Calculated properties

When Li8OF3 (R-3m) is calculated with r2SCAN+rVV10, the transparency bandwidth above the lowest plasmon energy is 17.96 eV, the photon-energy span of the hyperbolic band is 2.67 eV, the C* is 1, the lightness index L* is 84, the red–green coordinate a* is 0.00 and the yellowness (b*) is 1.
We ran r2SCAN on Sr2Bi2IBr (P4/nmm) and found that its transparency bandwidth above the lowest plasmon energy is 0.00 eV, its photon-energy span of the hyperbolic band is 2.18 eV, its C* is 46, its lightness index L* is 80, its red–green coordinate a* is -2 and its yellowness (b*) is 46.
When SrPo6Te2 (P4/nmm) is calculated with r2SCAN, the transparency bandwidth above the lowest plasmon energy is 0.00 eV, the photon-energy span of the hyperbolic band is 0.81 eV, the C* is 4, the lightness index L* is 97, the red–green coordinate a* is -1 and the yellowness (b*) is 4.
When Cu3MgS8 (R-3) is calculated with r2SCAN, the transparency bandwidth above the lowest plasmon energy is 0.00 eV, the photon-energy span of the hyperbolic band is 0.00 eV, the C* is 21, the lightness index L* is 45, the red–green coordinate a* is -6 and the yellowness (b*) is -20.